With RPBE, we obtain for an isolated Ta adatom on Fe(100) a distance to the closest Fe atom at the transition state for the easiest surface hop of 2.22 Å, an adatom height at the transition state of the easiest hop, relative to the clean surface's outermost atom of 1.10 Å, a Bader charge at the saddle point for the most favorable hop of 0.41 e and a magnitude of the Hirshfeld atomic spin population N↑ − N↓ of the adatom at the easiest hop's saddle point of 0.94 Bohr magnetons.